Sn3CuAu4 [P-6m2], neutral Cu on the Sn site (CuSn) (site 2 of 2), 32-atom cell
functional: HISS
density of electronic states g(E) within roughly 0.4 eV on either side of the Fermi level: 0.333 states/eV per atom